[r²SCAN+rVV10] Pd3HfTe7Se (P3m1, No. 156): density of states within about 0.4 eV of the Fermi energy = 0.411 states/eV per atom
[PET-OMat-S (machine-learned potential)] AgCs5Br4 (I4/mmm, No. 139): lowest zone-center optical phonon frequency (negative if imaginary) = 13.26 cm^-1
[DFT (PBEsol)] BaAsF (Cmcm, No. 63) (remark: doubtful): density of states within about 0.2 eV of the Fermi energy = 0.159 states/eV per atom
[r2SCAN meta-GGA] Zn3Ag2Au6 (001) (C2/m, No. 12), 10.3 Å slab: density of states within about 0.2 eV of the Fermi energy = 0.271 states/eV per atom
[r²SCAN0] CrOF3 (P41, No. 76), vanadium replacing Cr, 1/8 substitution (remark: doubtful: the cell isn't fully relaxed): calculated width of the largest electronic gap close to EF = 5.215 eV, calculated HOMO-LUMO energy gap ΔEHL = 5.215 eV, net spin magnetisation per cell = 7 μ_B, highest spin magnetic moment among all atomic sites = 1.171 μ_B
[r²SCAN-L] Sc4Ru3Pd (P4/mmm), neutral Ru vacancy (site 1 of 3), 32-atom cell: density of states within about 0.4 eV of the Fermi energy = 0.578 states/eV per atom
[MVS] NbYO4 (P2/c, No. 13), neutral Nb on the Y site, 24-atom host supercell: net spin magnetisation per cell = 1.997 μ_B, highest spin magnetic moment among all atomic sites = 0.821 μ_B
[r2SCAN meta-GGA] CdAt3 (C2), neutral At vacancy (site 2 of 4), 32-atom cell: mean outward relaxation of the nearest neighbours around the defect = -0.368 Å, maximum atomic displacement in the host lattice = 0.554 Å
[HSE06 hybrid DFT] Al2InSb3 (010) (Cc, No. 9), 13.3 Å slab: VBM depth below vacuum = 5.11 eV
[HSE06 hybrid DFT] In3IrCa3Ge2 (10-10) (P-62m, No. 189), 6.3 Å slab: WF = 3.55 eV
[r²SCAN+D3(BJ)] Mo3Hf2Ge4 (100) (P21/c, No. 14), 12.8 Å slab: density of states within about 0.2 eV of the Fermi energy = 0.595 states/eV per atom
[mBEEF] SrAgBiSe3 (P21/m), Sb substituting for Bi, 1 in 4 (remark: doubtful: it includes the strain energy of another functional's geometry): substitution energy E_sub = 0.40 eV